1. Rh₂RuHf₃ (space group P4/mmm, #123): mBEEF density of states within about 0.2 eV of the Fermi energy 0.717 states/eV per atom
2. IrRu (space group P3̄m1, #164), -3% biaxial strain in the (0001) plane: r²SCAN (remark: doubtful: the average over energy may be far from the value at the Fermi level itself, and can even change the other way) density of states within about 0.2 eV of the Fermi energy 0.852 states/eV per atom
3. Bi₅As₄Se (space group Immm, #71): SCAN density of states within about 0.2 eV of the Fermi energy 0.385 states/eV per atom
4. YInSe₂ (space group C2/c, #15), on the lattice of InBiSe2: WC density of states within about 0.2 eV of the Fermi energy 0.329 states/eV per atom
5. NiMnCeGe₂ (space group I4̄m2, #119): PBEsol (remark: doubtful: the average over energy may be far from the value at the Fermi level itself, and can even change the other way) density of states within about 0.2 eV of the Fermi energy 1.492 states/eV per atom, DOS spin polarization near EF 20.52 %
6. Al₃Co₃MoW (space group Pmm2, #25): LDA density of states within about 0.2 eV of the Fermi energy 1.113 states/eV per atom, DOS spin polarization near EF -19.67 %, highest spin magnetic moment among all atomic sites 0.977 μ_B
7. 1T-PdSe2 (space group P-3m1): HSE06 density of states within about 0.2 eV of the Fermi energy 0.294 states/eV per atom, mean Fermi speed 4.921 10⁵ m/s
8. NiCaSi₂ (space group P6₃/mmc, #194): PBEsol density of states within about 0.2 eV of the Fermi energy 0.322 states/eV per atom
9. CaPdSb (space group P63/mmc), on the lattice of SrPdSb: PBEsol+SOC density of states within about 0.2 eV of the Fermi energy 0.819 states/eV per atom
10. InGa2AlP2N2 (space group P2), -2% uniaxial strain along [010]: r²SCAN density of states within about 0.2 eV of the Fermi energy 0.040 states/eV per atom, total energy per atom referenced to zero strain 2.024 meV/atom, uniaxial stress σ (positive in tension) -1.910 GPa
11. Sn₆CO₂ (space group P3̄1m, #162): r²SCAN density of states within about 0.2 eV of the Fermi energy 0.344 states/eV per atom
12. Cu₇Ir (space group P4/mmm, #123): r²SCAN density of states within about 0.2 eV of the Fermi energy 0.426 states/eV per atom
13. TlZnTa₄C₂ (space group P6̄m2, #187): mBEEF density of states within about 0.2 eV of the Fermi energy 0.372 states/eV per atom
14. PdSc₂Sb₃ (space group P4̄m2, #115), +1.5% biaxial strain in the (001) plane: SCAN+rVV10 density of states within about 0.2 eV of the Fermi energy 0.655 states/eV per atom, mean in-plane stress (negative in compression) 1.924 GPa
15. ordered Zr₀.₅Ti₂.₅GaO (space group Amm2, #38): LAK density of states within about 0.2 eV of the Fermi energy 0.589 states/eV per atom
16. Cu3Au-type Ni₃Pt, +3% uniaxial strain along [110]: LDA density of states within about 0.2 eV of the Fermi energy 1.721 states/eV per atom, mean Fermi speed 2.438 10⁵ m/s, DOS spin polarization near EF -59.24 %, highest spin magnetic moment among all atomic sites 0.651 μ_B
17. Ag₂Se (space group P3̄m1, #164): optPBE-vdW density of states within about 0.2 eV of the Fermi energy 0.260 states/eV per atom, C11 90.09 GPa, C12 52.75 GPa, C13 45.18 GPa, C33 54.08 GPa, C44 8.93 GPa
18. VGe₂ (space group P6₂22, #180): MGGAC (remark: doubtful: the average over energy may be far from the value at the Fermi level itself, and can even change the other way) density of states within about 0.2 eV of the Fermi energy 0.552 states/eV per atom
19. SnPtCd (space group F4̄3m, #216), on the lattice of MgPtSn: r2SCAN+rVV10 density of states within about 0.2 eV of the Fermi energy 0.361 states/eV per atom, mean Fermi speed 11.66 10⁵ m/s
20. Al₃CrTi₂Sc₂ (space group I4̄m2, #119): HSE06 density of states within about 0.2 eV of the Fermi energy 0.366 states/eV per atom
21. NaCl-type CeN, -1% biaxial strain in the (111) plane: PBEsol+D3(BJ)+SOC density of states within about 0.2 eV of the Fermi energy 1.490 states/eV per atom, mean Fermi speed 1.923 10⁵ m/s
22. CrMo₆Ta (space group Cmmm, #65): optB88-vdW density of states within about 0.2 eV of the Fermi energy 0.651 states/eV per atom
23. PtBaSi₃ (space group I4mm, #107), -4.5% biaxial strain in the (001) plane: rMS-RPBEl density of states within about 0.2 eV of the Fermi energy 0.270 states/eV per atom, total energy per atom referenced to zero strain 51.61 meV/atom, mean in-plane stress (negative in compression) -9.734 GPa
24. MgPd3 (space group Pmmn): r²SCAN density of states within about 0.2 eV of the Fermi energy 0.670 states/eV per atom
25. Al₅AuMoTi (space group Pmm2, #25): r2SCAN-L density of states within about 0.2 eV of the Fermi energy 0.495 states/eV per atom
26. AlCo₄Ni₃ (space group P4/mmm, #123): PBEsol density of states within about 0.2 eV of the Fermi energy 1.209 states/eV per atom, DOS spin polarization near EF -64.91 %, highest spin magnetic moment among all atomic sites 1.497 μ_B
27. La₄As₂SSe₂ (space group C2/m, #12): PBEsol density of states within about 0.2 eV of the Fermi energy 0.385 states/eV per atom
28. WZrSe₂Te₂ (space group P3̄m1, #164): r2SCAN+rVV10 density of states within about 0.2 eV of the Fermi energy 0.440 states/eV per atom
29. Ir₂RuCr (space group P4/mmm, #123): r²SCAN (remark: doubtful) density of states within about 0.2 eV of the Fermi energy 0.806 states/eV per atom, mean Fermi speed 5.047 10⁵ m/s, DOS spin polarization near EF 14.79 %, Voigt–Reuss–Hill shear modulus 196.4 GPa, polycrystalline Young's modulus (Hill) 477.4 GPa, C11 462.2 GPa
30. MoCoCu2 (space group P4/mmm), on the lattice of MoCoNi2: r²SCAN density of states within about 0.2 eV of the Fermi energy 1.001 states/eV per atom, mean Fermi speed 2.411 10⁵ m/s, DOS spin polarization near EF 28.85 %, highest spin magnetic moment among all atomic sites 1.740 μ_B
31. Ni₃S (space group C2/m, #12), +1.8% shear strain between [010] and [100]: PBEsol density of states within about 0.2 eV of the Fermi energy 0.949 states/eV per atom, total energy per atom referenced to zero strain 0.798 meV/atom, shear stress 1.233 GPa
32. ordered Mg₀.₅Hg₀.₅SnTe₂ (space group P2/m, #10): PBEsol density of states within about 0.2 eV of the Fermi energy 0.302 states/eV per atom